Simulation summary

Task: estimate the ωB97M-V//r2SCAN+rVV10 result for the reaction O-SiHCl2* + NH3 → O-SiHCl(NH2)* + HCl (co-reactant's ligand exchange; following O-H* + SiHCl3 → O-SiHCl2* + HCl; the grafted Si is bonded to one O of the surface) on α-cristobalite SiO2(101) with 4.9 single silanols per nm² (1.63 nm² cell) (remark: r2SCAN+rVV10 missed its lab check on barriers).
Answer: activation barrier (largest rise from a minimum to a saddle) 0.67 eV and transition-state energy (relative to the separated reactants) 0.00 eV